First-principles data

crystal, symmetry, method, remark, mixing enthalpy with respect to P4/nmm LaYBi and P4/nmm LaYSb [meV atom⁻¹]
La4Y4Bi3Sb, I4mm, optB88-vdW, doubtful: it includes the strain energy of another functional's geometry, 1.347